First-principles data

PBEsol ΔSCF on r2SCAN+rVV10 geometries gives a surface In atom (bonded to 4 O, and to Cl of the adsorbate; 1.1 Å below the adsorbate-free surface's top heavy atom) beside intact adsorbed AlCl3 on bare amorphous InGaZnO4 (coverage 0.86 per nm²) (remark: its lab check passed, but had no case like this; one small patch, and a learned potential made the glass; its calibration, in a metal, may not carry over) a core-level In 3d5/2 binding energy (from the vacuum level of the adsorbate-free surface, calibrated to one measured line) of 450.37 eV. r2SCAN ΔSCF on r2SCAN+rVV10 geometries predicts that a surface In atom (bonded to 3 O and 3 F; 1.5 Å below the surface's top heavy atom) of fluorinated bixbyite In2O3(111), with 3.4 bridging F per nm² (remark: its lab check passed, but had no case like this; its calibration, in a metal, may not carry over) has a core-level In 3d5/2 binding energy (from the vacuum level, calibrated to one measured line) of 450.74 eV.